## InGa₂As₃ [P6₃mc]
HSE03 results
calculated direct gap Eg,dir: 0.522 eV

## InAlO3 [I4/mcm]
HSE06@PBE results
calculated direct gap Eg,dir: 2.108 eV